Calculated properties

Task: estimate the r²SCAN+rVV10 result for Ga₂BiSb [No. 122] (remark: without scattering by electrons).
Answer: κL along a at room temperature (BTE, r2SCAN) 14.23 W/m-K, r2SCAN lattice thermal conductivity κL in the b direction at room temperature from the phonon Boltzmann equation 14.23 W/m-K, lattice thermal conductivity along [001] at room temperature obtained by solving the BTE with r2SCAN force constants 12.26 W/m-K, mean κ_lat at room temperature with no phonon–isotope scattering (r2SCAN phonon BTE) 13.71 W/m-K and max. principal κL (300 K, BTE, r2SCAN) 14.23 W/m-K

Task: estimate the r²SCAN result for ScTe₅ [No. 63].
Answer: energy relative to competing phases 53 meV atom⁻¹

Q: What does HSE give for LuCuO₂ [No. 194]?
A: The computed smallest valence-to-conduction band separation at the same k-point is 4.13 eV.

Task: estimate the rev-vdW-DF2 result for YHfGa₆ [No. 123].
Answer: atomic volume 18 Å3/atom

Q: What does r²SCAN+rVV10 give for CsMgGaF6 [Imma]?
A: The atomic volume is 15 Å3/atom.

Task: estimate the r²SCAN with independent particles and HSE06's gap, where absorption reaches 1 per μm result for MgCN₂ [No. 166] (remark: by direct transitions alone, 1.18 eV above the indirect gap).
Answer: absorption onset (α = 1 μm⁻¹) 6.19 eV

Task: estimate the GGA-PBEsol result for V₂SnC MAX phase (wavelength: 555, thickness: 200).
Answer: lowest principal plasma energy 3.70 eV, intermediate principal plasma energy normalized to the largest 1, spectral reflectance at 555 nm 47 %, localized surface plasmon resonance quality factor −ε1/ε2 at 555 nm 0.00, CIELAB lightness 74.3 and color coordinate a* 1

Task: estimate the HSE result for CaGa₄O₇ [No. 15].
Answer: enthalpy of formation -2.2 eV atom⁻¹